Calculated properties

## CaFeOS in No. 186
r2SCAN results
largest atomic moment: 2.95 μB
magnetisation: 0.00 T
lead of parallel spins over the best other order: -57 meV per magnetic atom

## Cs3K4Pb8 in No. 166
r2SCAN results
largest atomic moment: 0.04 μB
magnetisation: 0.01 T
size of the spin polarisation at Fermi level: 23 %

## CoTaTe in P4/nmm
r²SCAN+rVV10 results
remark: the magnetic order is undecided
largest atomic moment: 1.02 μB
magnetisation: 0.11 T
size of the spin polarisation at Fermi level: 38 %
lead of parallel spins over the best other order: 1.8 meV per magnetic atom

## MnCo3NiGa3 in No. 166
PBE results
largest atomic moment: 3.03 μB
magnetisation: 0.65 T
size of the spin polarisation at Fermi level: 31 %
lead of parallel spins over the best other order: 29 meV per magnetic atom